r2SCAN+rVV10 predicts that one Cl2 molecule in amorphous SiO2 (at one cell's bottleneck, in a ring of 8 Si and 8 O atoms, centred 2.08 Å from the nearest atom of the undisturbed glass, closest contact Cl to O 2.78 Å, at the transition state) (remark: a learned potential made the glass) has an atoms-in-molecules (AIM) net molecular charge of 0.02 e, a molecular bond distance d_mol of 1.983 angstrom, a Δr_max of the host atoms of 0.68 angstrom and a strain energy of the glass network of 0.81 eV.

r²SCAN gives an O atom (bonded to 1 In, 1 Ga and 1 Zn at 1.85 to 2.08 Å) in amorphous InGaZnO4 of low density (5.24 g/cm³) (defect-free, quenched sample 4) (remark: such values missed their lab check; a learned potential made the glass) a ¹⁷O quadrupole coupling C_Q (eQV_zz/h) of 5.48 MHz and an electric field gradient asymmetry parameter of 0.36.